{"compound": "Ni2LaP2", "space_group": "I4/mmm", "method": "r2SCAN meta-GGA", "net magnetic moment μ [μ_B/atom]": 0.00}
{"compound": "platinum ditelluride", "space_group": "P-3m1", "method": "rev-vdW-DF2", "net magnetic moment μ [μ_B/atom]": 0.00}
{"compound": "LiNiPt2Sn2", "space_group": "Cmmm", "method": "r2SCAN meta-GGA", "net magnetic moment μ [μ_B/atom]": 0.00}
{"compound": "K2LiCuF6", "space_group": "Fm-3m", "method": "HSE06 hybrid DFT", "net magnetic moment μ [μ_B/atom]": 0.00}
{"compound": "NiAs-type scandium monotelluride", "space_group": "P6_3/mmc", "method": "DFT (PBEsol)", "net magnetic moment μ [μ_B/atom]": 0.00}
{"compound": "InNaBr2", "space_group": "Cmcm", "method": "r2SCAN+rVV10", "net magnetic moment μ [μ_B/atom]": 0.00}
{"compound": "BeY2B3", "space_group": "Pmm2", "method": "r2SCAN meta-GGA", "net magnetic moment μ [μ_B/atom]": 0.07}
{"compound": "Tl2La2Te", "space_group": "P6_3/mmc", "method": "r2SCAN+rVV10", "net magnetic moment μ [μ_B/atom]": 0.00}
{"compound": "PdLiH2", "space_group": "P6_3/mmc", "method": "r2SCAN meta-GGA", "net magnetic moment μ [μ_B/atom]": 0.00}
{"compound": "CdLiCsS2", "space_group": "P3m1", "method": "r2SCAN meta-GGA", "net magnetic moment μ [μ_B/atom]": 0.00}
{"compound": "Cd3Li2H", "space_group": "P-3m1", "method": "r2SCAN meta-GGA", "net magnetic moment μ [μ_B/atom]": 0.00}
{"compound": "Li3TlCl6", "space_group": "C2/m", "method": "r2SCAN+rVV10", "net magnetic moment μ [μ_B/atom]": 0.00}
{"compound": "lead bismuth oxyiodide", "space_group": "Imma", "method": "HSE06 hybrid DFT", "net magnetic moment μ [μ_B/atom]": 0.00}
{"compound": "Fe3Co4H", "space_group": "I4/mmm", "method": "DFT (PBE)", "net magnetic moment μ [μ_B/atom]": 1.81}
{"compound": "RhGaO3", "space_group": "C2/m", "method": "r2SCAN meta-GGA", "net magnetic moment μ [μ_B/atom]": 0.00}
{"compound": "PtRhO4", "space_group": "Cmmm", "method": "r2SCAN meta-GGA", "remark": "the magnetic order is undecided", "net magnetic moment μ [μ_B/atom]": 0.15}